Q: What does HSE06 give for Pd on Al's site in alpha-Al2O3 (R-3c) (charge 0, spin 1/2, about C1 symmetry, nucleus: O with 3 Al at 1.82 to 1.96 Å and 1 Pd at 2.14 Å, 2.14 Å from the atom with the most spin)?
A: The Fermi contact hyperfine coupling a_iso of ¹⁷O is -75.3 MHz, the ¹⁷O anisotropic hfi parameter (A∥ − a)/2 is -25.6 MHz, the eQV_zz/h at the ¹⁷O nucleus is 2.32 MHz, the EFG asymmetry parameter η is 0.41, the integrated spin magnetization in the atom's Voronoi volume is 0.144 electrons and the site-projected net spin of s character (PAW sphere) is 0.009 electrons.

Q: What does PBEsol on HSE06 geometries give for Zr on Hf's site next to interstitial O in HfO2 (Pca21) (charge +1, spin 1/2, about C1 symmetry, nucleus: O with 1 O at 1.31 Å, 1 Zr at 2.16 Å and 2 Hf at 2.19 to 2.84 Å, part of the defect, 1.31 Å from the atom with the most spin) (remark: this charge is never the stable one; the electron may be partly the host's own)?
A: The Fermi contact hyperfine coupling a_iso of ¹⁷O is -12.6 MHz, the ¹⁷O anisotropic hfi parameter (A∥ − a)/2 is -51.0 MHz, the eQV_zz/h at the ¹⁷O nucleus is -13.9 MHz and the integrated spin magnetization in the atom's Voronoi volume is 0.293 electrons.